First-principles data

gaseous PCl, name: phosphorus monochloride | G0W0@ωB97X-D3(BJ)//ωB97X-D3(BJ) (remark: not checked against measurements) | binding energy of occupied level 7 (counted from the highest, with levels of like energy grouped) 26.4 eV
(010) surface of NiSi (indexed in Pnma with b as the shortest axis), initially clean, following adsorption of 3.5 nitrogen atoms per nm², periodic surface cell, 1.13 nm² in area | r2SCAN+rVV10 (remark: a rebuilt layer, which a real surface needn't reach; the starting surface has a lower form) | mean Bader charge before the modification (surface Ni bonded to 1 N of the added atoms) -0.48 e | mean Bader charge after the modification (surface Ni bonded to 1 N of the added atoms) -0.31 e | mean length of the intact back bonds to Si before the modification (surface Ni bonded to 1 N of the added atoms) 2.292 Å | mean length of the intact back bonds to Si after the modification (surface Ni bonded to 1 N of the added atoms) 2.320 Å
oxygen-deficient antipolar Pbca Hf₀.₅Zr₀.₅O₂ with cation fractions of 3.12% Al and 3.12% Gd compensated by vacancies at 1.56% of the oxygen positions, relaxed lattice parameters and positions (zero stress), one Hf₁₅Zr₁₅AlGdO₆₃ SQS, no configurational averaging | HSE06 on r2SCAN+rVV10 geometries (remark: not checked against measurements; 4f levels left out) | highest filled level relative to the polar Pca21 phase's (aligned at the anions) -0.12 eV | lowest empty level relative to the polar Pca21 phase's (aligned at the anions) 0.06 eV
the reaction BHN(C(CH3)(NCH3))(CH3)* → BN(C(CH3)(NCH3))(CH3)* + H* on Ru(10-11) | RPBE//rev-vdW-DF2 | activation barrier from the adsorbed reactant 0.07 eV
near-interfacial Li_i defect in an a-Al₂O₃/a-InGaZn₄O₇ stack, 1.3 Å into the amorphous Al2O3 from interface 1, bonded to 4 O at charge +1 | DFT-HSE06 (remark: one site in one model) | net spin moment (charge state +1) 0.00 μB | length of the Li atom's shortest bond, to O (charge state +1) 1.805 Å | intrinsic atomic orbital (IAO) charge of the Li atom (charge state +1) 0.81 e
reaction TaH(NH2)Cp2* → Ta(NH2)Cp2* + H* on N-terminated ε-TaN(10-11) | harmonic transition-state theory on rev-vdW-DF2 (remark: this method missed its lab check on barriers; an adsorbate's ring lies on the surface, and has nearly left its metal) | log10 of the forward rate constant in s⁻¹ (200 °C) 4.9 | log10 of the forward rate constant in s⁻¹ (300 °C) 6.5 | log10 of the forward rate constant in s⁻¹ (400 °C) 7.6
Si–Ge oxidation by ClO⁻(aq) in SiGe modeled as the SiH(GeH₃)(OH)-GeH₃ cluster, one-step oxidation, [etchant] = 1 M, 3 extra explicit H2O | PBE0-D3(BJ)/SMD//B3LYP-D4 (remark: this method missed its lab check) | Gibbs energy of the reactant complex relative to the separated reactants (25 °C) 14.2 kJ/mol | Gibbs energy of the transition state relative to the separated reactants (Si-O forms, Ge-O forms, Si-Ge breaks and O-Cl breaks, 25 °C) 45.3 kJ/mol | Gibbs energy of the product complex relative to the separated reactants (25 °C) -399.1 kJ/mol
InP (indium phosphide) (F-43m), struck P lattice atom, 10.9 eV PKA bonded to 4 In, 144-atom supercell, 0 K, recoil along [0.75 0.4 1], 54° from the direction to a bonded neighbor, impact parameter 1.4 Å relative to the P atom 3.9 Å ahead, single trajectory | HSE06 on r2SCAN geometries (remark: not checked against measurements) | energy stored in the relaxed damage 3.22 eV